[r2SCAN+rVV10] Ba8BiP4 (space group C2/m, #12): heat of formation = -1.1 eV per atom